Crystal, Space group, Theory, Bulk modulus [GPa]
Nb2LiNaO4, P-3m1, r²SCAN, 165
NaTcO5As, C2/c, r²SCAN, 98
full-Heusler AlTaFe2, Fm-3m, r²SCAN, 239
Co5Cu4Se8, P4/mmm, r²SCAN, 56
TaTiB2N, P3m1, GGA-PBEsol, 299
CoVB4, R-3m, r²SCAN, 293
Fe2ZrSi2, I4/mmm, GGA-PBEsol, 198
As2Se2S, C2/m, r2SCAN+rVV10, 25
Ni3La4Ca2N6, I4mm, r²SCAN, 114
Al12Fe, Im-3, r²SCAN, 89
MgBi2PbO8, P-421m, r²SCAN, 142
RuLaKH6, F-43m, r²SCAN, 56